DFT results

transition-state theory on r²SCAN+rVV10 run on hydrogenated amorphous silicon carbonitride (SiCN:H) with 39% H (modelled as Si36N22C28H54), reaction Si-H + HBr → Si-Br + H2 of one molecule with one Si-H bond, at one 1.49 Å bond picked as typical, with the attacked Si bonded to 2 H and 2 C, and the leaving H to 1 Si (remark: not checked against measurements; the glass is a bond-switching model; no tunnelling or back reaction) finished: log10 of the frequency factor in s⁻¹ at 25 °C, zero-point term included = 12.6, log10 rate coefficient (s⁻¹, molecule already at the bond, 400 °C) = 2.3, base-10 logarithm of the per-bond reaction rate in s⁻¹ under equilibrium with the gas phase (p = 1 bar, T = 400 °C) = -1.9, log10 of the frequency factor in s⁻¹ at 400 °C, zero-point term included = 12.5, log10 rate coefficient (s⁻¹, molecule already at the bond, 900 °C) = 6.7, base-10 logarithm of the per-bond reaction rate in s⁻¹ under equilibrium with the gas phase (p = 1 bar, T = 900 °C) = 1.6